Calculated properties

| formula | space group | case | theory | result |
|---|---|---|---|---|
| HfZrSn | Pnma | - | HSE06 | calculated band gap 0.00 eV |
| hexagonal Pt2Te | P6_3/mmc | I substituting for Te, 1 out of 8 | r2SCAN | lattice constant a 3.913 Å; lattice constant c 8.903 Å; mean distance from the doped site to its 6 nearest neighbours 2.748 Å; change in volume per atom 0.595 % |